Computed values

Al3Rh2Ru (#123), point defect B_i⁰, 24-atom supercell | optB88-vdW | mean density of states in a window of roughly ±0.4 eV centred on E_F 0.259 states/eV per atom